{"compound": "gas-phase ligand-exchange reaction BH₂Br + AlH₃ → BH₃ + AlH₂Br", "method": "ωB97X-D3(BJ)", "B-H distance (new bond, first product) [angstrom]": 1.20, "Mayer bond order between the newly bonded B and H atoms in the first product": 0.98, "B Hirshfeld charge (first product) [e]": 0.18, "Al-Br bond length in the second product (bond formed by the reaction) [angstrom]": 2.25, "Al-Br Mayer BO (bond formed, product 2)": 1.18, "Hirshfeld charge at the Al center of the second product [e]": 0.49}
{"compound": "the gas-phase ligand exchange RuHCl3 + BH3 → RuH2Cl2 + BH2Cl", "method": "ωB97X-D3(BJ)", "R_B–H (reacting bond in reactant 2) [angstrom]": 1.20, "Mayer bond order of the second reactant's reacting boron–hydrogen bond": 0.98, "Hirshfeld charge on B in the second reactant [e]": 0.18}